First-principles data

Within GGA-PBEsol, Mg2Cd8S6TeSe3 (space group Pm) (at 6 GPa) is found to have a hole mass (harmonic mean over directions) of 0.430 m_e.
Cs2RbKCd4P4 (space group C2/m) was studied in GGA-PBEsol, where its hole mass (harmonic mean over directions) equals 0.080 m_e.
ZnHgSi2P4 (space group I-4) was studied in LDA, where its hole mass (harmonic mean over directions) equals 0.269 m_e.
Within r²SCAN, monoclinic C8H32B6CrO2 (space group P2_1/c) (at 6 GPa) (remark: not the ground state; doubtful: the run may have ended in a false, metastable or unconverged electronic or spin state) is found to have a hole mass (harmonic mean over directions) of 7.274 m_e and a largest spin moment on one atom of 1.971 μB.
trigonal ordered LiVSe1.5S0.5 (space group P3m1) was studied in r²SCAN (remark: doubtful: the gap is so narrow that the bands may be inverted), where its hole mass (harmonic mean over directions) equals 1.202 m_e.
tetragonal ordered Ga0.2Al0.8As (space group I-4m2) (+1% uniaxial strain along [110]) was studied in vdW-DF, where its hole mass (harmonic mean over directions) equals 0.242 m_e.
Ca4SnGeSe6 (space group C2/m) was studied in LDA, where its hole mass (harmonic mean over directions) equals 0.328 m_e.
Within HLE16, triclinic SnC2N2Se2 (space group P-1) (on the lattice of SnC2N2S2) (remark: doubtful) is found to have a hole mass (harmonic mean over directions) of 0.785 m_e.
tetragonal ordered Cs0.25Rb0.25K0.5SrBi (space group I4mm) was studied in MN15-L, where its hole mass (harmonic mean over directions) equals 0.783 m_e and its median energy of the optical transitions equals 2.604 eV.
triclinic HfZr2S5Te (space group P1) (-1% biaxial strain in the (001) plane) was studied in optPBE-vdW, where its hole mass (harmonic mean over directions) equals 0.352 m_e.
Within LDA, Mg4ScAlO7 (space group P63/mmc) is found to have a hole mass (harmonic mean over directions) of 1.278 m_e.
Within GGA-PBEsol, orthorhombic ZnGa2O4 (space group Cmcm) is found to have a hole mass (harmonic mean over directions) of 1.387 m_e and a median energy of the optical transitions of 8.599 eV.